First-principles data

According to r²SCAN, interstitial Pt (Pt$_{\mathrm{i}}$) diffusion in α-quartz germania (P3$_{1}$21) (path: the lowest for long-range travel along one line, charge 0) (remark: a rival form or path lies close; energies and stresses disagree on it; not checked against measurements) has a migration volume (positive if pressure raises the barrier) of 5.6 Å³.
According to HSE06, interstitial Co (Co$_{\mathrm{i}}$) diffusion in BN (boron nitride) (F$\bar{4}$3m) (path: the lowest for long-range travel, charge +1) (remark: a rival form or path lies close; not checked against measurements) has a migration volume (positive if pressure raises the barrier) of 2.4 Å³, a slope of the migration barrier with tensile biaxial strain in the (001) plane (minimum over orientations) of -112 meV/%, a slope of the migration barrier with tensile biaxial strain in the (001) plane (maximum over orientations) of -56 meV/%, a slope of the migration barrier with tensile strain under uniaxial stress along [110] (minimum over orientations) of -200 meV/% and a slope of the migration barrier with tensile strain under uniaxial stress along [110] (maximum over orientations) of 144 meV/%.
At the RPBE level, Ge migration by the vacancy mechanism in Ni (Fm-3m) (path: the lowest for long-range travel, on Ni's site, paired with a vacancy of Ni) (remark: this method missed its lab check) shows a migration volume (positive if pressure raises the barrier) of 2.0 Å³, a slope of the migration barrier with tensile biaxial strain in the (111) plane (minimum over orientations) of -37 meV/%, a slope of the migration barrier with tensile biaxial strain in the (111) plane (maximum over orientations) of -19 meV/%, a slope of the migration barrier with tensile strain under uniaxial stress along [100] (minimum over orientations) of -72 meV/% and a slope of the migration barrier with tensile strain under uniaxial stress along [100] (maximum over orientations) of 26 meV/%.
At the RPBE level, Pd migration by the vacancy mechanism in Nb (Im-3m) (path: the lowest for long-range travel, on Nb's site, paired with a vacancy of Nb) (remark: an unconfirmed saddle; the same calculation in PBEsol missed its lab check) shows a migration volume (positive if pressure raises the barrier) of 1.3 Å³, a slope of the migration barrier with tensile biaxial strain in the (110) plane (minimum over orientations) of -71 meV/%, a slope of the migration barrier with tensile biaxial strain in the (110) plane (maximum over orientations) of 57 meV/% and a slope of the migration barrier with tensile strain under uniaxial stress along [100] of -4 meV/%.